compound	symmetry	system	functional	mean atomic volume [Å3/atom]
Ti2Nb3VN6	Cm	-2% biaxial strain in the (001) plane	DFT-PBE	9.9